DFT results

Formula & Space group & System & Functional & Remark & ¹⁷⁷Hf Fermi contact hyperfine interaction [MHz] & Axial part (A∥ − A_iso)/2 of the ¹⁷⁷Hf hyperfine tensor [MHz] \\
\hline
ordered Hf0.5Zr0.5O2 & #7 & (Sr(Hf)–Ta(Hf)) defect complex, polar orthorhombic phase, Hf and Zr in alternate (001) planes, charge -2, spin 1/2, about C1 symmetry, nucleus: Hf with 7 O at 2.03 to 2.26 Å, 3.75 Å from the atom with the most spin & r2SCAN on HSE06 geometries & hardly checked against measurements for such a metal; the isotropic part lacks core polarization & 1.96 & 0.40 \\
monoclinic HfO2 & P21/c & Al on Hf's site next to Al on Hf's site, charge -1, spin 1/2, about C1 symmetry, nucleus: Hf with 7 O at 2.03 to 2.32 Å, 4.81 Å from the atom with the most spin & r2SCAN on HSE06 geometries & this charge is never the stable one; the isotropic part lacks core polarization & 1.78 & 0.28 \\